With ωB97X-D3(BJ), we obtain for the reactant complex of the gas-phase reaction Hf(N(CH3)2)4 + cyclo[NHSiH2NHSiH2] → Hf(NHSiH2NHSiH2N(CH3)2)(N(CH3)2)3 (singlet; second reactant: a molecular model of a silazane ring of two Si; surface modeled: silicon nitride) a total Hirshfeld charge on the first reactant's atoms of 0.11 e.
With ωB97X-D3(BJ), we obtain for the product complex for the gas-phase ligand-exchange reaction RhCl3 + AlH(CH3)2 → RhHCl2 + Al(CH3)2Cl (singlet) a total Hirshfeld charge on the first reactant's atoms of -0.27 e.